Formula & Case & Functional & Remark & Initial-state chemical shift of the Zn 1s binding energy from its mean in the defect-free film [eV] & Initial-state contribution to the Zn 1s binding energy shift, referenced to the same atom with no defect present [eV] \\
\hline
amorphous Ga-Zn oxide (Ga:Zn = 1:5) & Zn atom (bonded to 4 O; 3.88 Å from the defect) at an O vacancy holding one H (charge +1; as H on metal; the missing O was bonded to 1 Ga and 2 Zn; nearest metals Ga at 1.7 Å, Zn at 1.9 Å, Zn at 2.1 Å, Ga at 3.2 Å and Zn at 3.2 Å) & r²SCAN & not checked against measurements; a learned potential made the glass; without the cell's charged background, about 0.2 eV higher per unit of positive charge; with the core hole its sign may differ & -0.30 & -0.13 \\
amorphous ternary oxide containing gallium and zinc in a mole ratio of 1 to 1 & Zn atom (bonded to 4 O; 2.37 Å from the defect) at interstitial H (charge +1; as a hydroxyl; nearest metals Zn at 2.4 Å, Zn at 2.4 Å, Zn at 2.4 Å, Zn at 2.7 Å and Ga at 2.7 Å) & r²SCAN & not checked against measurements; a learned potential made the glass; without the cell's charged background, about 0.2 eV higher per unit of positive charge; with the core hole its sign may differ & 0.61 & 0.34 \\